{"formula": "RhGeTe", "sg": "Pbca", "xc": "HSE", "computed smallest direct band-gap energy Eg,dir [eV]": 0.81, "bandgap calculated with spin–orbit coupling (SOC) [eV]": 0.65}